Calculated properties

With r2SCAN+rVV10, we obtain for tantalum cluster (n = 2) on a monolayer MoTe2 support (lowest flat-lying form) a shortest Ta-Ta distance within the cluster of 2.50 Å, a shortest distance to a surface Te atom of 2.58 Å, a net Bader charge on the cluster of 1.08 e, a net Hirshfeld spin moment on the cluster of 0.0 μB and an adhesion energy against the free cluster frozen in this shape (positive if bound) of 3.64 eV.